DFT results

isolated Ru adatom on Cu(100) by transition-state theory on r²SCAN+rVV10 (remark: this method missed its lab check on barriers; the prefactor is assumed, and may be tenfold off) -> rate per path of exchange with a surface atom (25 °C) 0.30 s⁻¹, rate per path of exchange with a surface atom (100 °C) 130 s⁻¹, rate per path of exchange with a surface atom (250 °C) 130000 s⁻¹, rate per path of exchange with a surface atom (400 °C) 6e+06 s⁻¹
single Ru adatom on the Mo(110) surface whose outermost layer is one-quarter Pb by transition-state theory on r²SCAN+rVV10 (remark: not checked against measurements; the adatom is metastable, as it's lower once it enters or rearranges the surface; the added element's arrangement is assumed; the prefactor is assumed, and may be tenfold off) -> rate per path of exchange with a surface atom (25 °C) 630 s⁻¹, rate per path of exchange with a surface atom (100 °C) 46000 s⁻¹, rate per path of exchange with a surface atom (250 °C) 6.2e+06 s⁻¹, rate per path of exchange with a surface atom (400 °C) 9.3e+07 s⁻¹